CuFe5Se6 in P-3m1 (-3% [11-20] uniaxial strain) was studied in DFT-PBE, where its magnetic moment per atom equals 0.71 μB per atom.
Within DFT-PBE, NaAgO in I4/mmm (-1% [001] uniaxial strain) (remark: without LO-TO splitting) is found to have a top zone-centre optical mode of 481 1/cm.
Al3N2P in Imm2 was studied in DFT-r2SCAN (remark: doubtful: it includes the strain energy of another functional's geometry), where its enthalpy of formation equals -1.15 eV atom⁻¹.
SnCuO2 in P4/nmm was studied in DFT (LDA), where its cell volume per atom equals 13.8 A^3/atom.
Within DFT-PBEsol, ordered Sr0.5Ca0.5RuO3 in Amm2 (+0.8% [001] uniaxial strain) is found to have a maximum first-shell bond length around oxygen of 2.030 Å and an average transverse strain of -0.197 %.
Within rSCAN, LuNbO4 in P-4m2 is found to have a hole effective mass (harmonic mean over directions) of 1.476 m₀.
RhCuAl2 in P4/mmm was studied in DFT-PBEsol, where its enthalpy of formation equals -0.66 eV atom⁻¹.
Hf3NbO8 in Amm2 was studied in DFT-r2SCAN (remark: doubtful: a missing or small moment may come from starting with too little spin, or none), where its average DOS within approximately ±0.4 eV of the Fermi level equals 0.336 states/eV per atom.
Within WC, MnP-type PtSi (under biaxial strain of -1% in the (001) plane) is found to have an average DOS within approximately ±0.2 eV of the Fermi level of 0.238 states/eV per atom.
Within DFT-r2SCAN, ordered Na2Mo0.5W0.5O4 in F-43m (uniaxial [110] strain of +2.4%, laterally clamped) is found to have a hole effective mass (harmonic mean over directions) of 5.227 m₀, a strain-induced change in total energy of 2.288 meV/atom and a uniaxial tensile stress (negative in compression) of 2.366 GPa.
ordered Cd0.25Zn0.75O in Cm was studied in PBE+D3(BJ), where its hole effective mass (harmonic mean over directions) equals 0.312 m₀.
Zr3Mn8Si in P3m1 (+1.2% uniaxial strain along [0001]) was studied in DFT-PBEsol, where its cell volume per atom equals 13.1 A^3/atom.